{"compound": "monoclinic Ba₃ScBiSb₂", "space_group": "C2/m", "method": "HSE06", "theoretical E_gap [eV]": 1.38}
{"compound": "cubic WIrGa", "space_group": "F-43m", "method": "HSE06", "theoretical E_gap [eV]": 0.16}
{"compound": "Ba3GaN3", "space_group": "Pnma", "method": "HSEsol", "theoretical E_gap [eV]": 1.90}
{"compound": "orthorhombic Zr₄O₅N₂", "space_group": "Fmm2", "method": "HSE06", "theoretical E_gap [eV]": 4.04}
{"compound": "ScAsSe2S", "space_group": "P63/m", "method": "evGW0", "theoretical E_gap [eV]": 2.02}
{"compound": "trigonal Ge₃SiO₈", "space_group": "P3₂21", "method": "r2SCAN", "theoretical E_gap [eV]": 4.61}
{"compound": "trigonal ZnGeTeO₆", "space_group": "P312", "method": "HSE06", "theoretical E_gap [eV]": 3.97}
{"compound": "orthorhombic Sc₄As₂Se₃", "space_group": "Immm", "method": "HSE06", "theoretical E_gap [eV]": 0.20}